First-principles data

Formula  Case  Theory  Shortest adsorbate-to-substrate Al–Cu bond distance [angstrom]  Minimum Al(ads)-Al(surf) bond distance [angstrom]  Shortest adsorbate-to-substrate C–Al bond distance [angstrom]  Shortest adsorbate-to-substrate O–Al bond distance [angstrom]  d_Al–C of the adsorbed species [angstrom]  max. C-C bond length (adsorbate) [angstrom]
Al(acac)(CH3) adsorbed on Al/Cu-terminated θ-CuAl2(101)  acac: acetylacetonate  rev-vdW-DF2  2.42  2.97  2.11  1.92  1.95  1.53